Computed values

Crystal  Case  Functional  Remark  Result
interstitial O near the interface of amorphous SiO2 on amorphous InGaZnO4  1.8 Å into the amorphous InGaZnO4 from interface 1, bonded to 1 In + 1 Si + 1 Zn at charge +2, bonded to 1 In + 1 Si + 1 Zn at charge -2  DFT-HSE06  one site in one model; the defect moves or rebonds away from this site; not converged with the cell's size; this method missed its lab check; includes rebonding  charge transition level above the a-InGaZnO<sub>4</sub> VBM for +1 → 0, at the fixed geometry of the initial charge state 3.51 eV; E(q = 0, geometry of q = +1) − E(q = 0, relaxed geometry) 1.86 eV; charge transition level above the a-InGaZnO<sub>4</sub> VBM for 0 → +1, at the fixed geometry of the initial charge state -0.03 eV; E(q = +1, geometry of q = 0) − E(q = +1, relaxed geometry) 1.68 eV; configuration coordinate displacement ΔQ for the +1/0 transition 12.2 amu^½ Å
Al_Ga near the a-Al<sub>2</sub>O<sub>3</sub>/a-InGaZnO<sub>4</sub> interface  0.3 Å deep in the a-InGaZnO<sub>4</sub> layer measured from interface 2, bonded to 5 O  DFT-HSE06  one site in one model; a metastable level; this method missed its lab check; includes rebonding  charge transition level above the a-InGaZnO<sub>4</sub> VBM for +1 → 0, at the fixed geometry of the initial charge state 3.24 eV; E(q = 0, geometry of q = +1) − E(q = 0, relaxed geometry) 1.90 eV; configuration coordinate displacement ΔQ for the +1/0 transition 14.4 amu^½ Å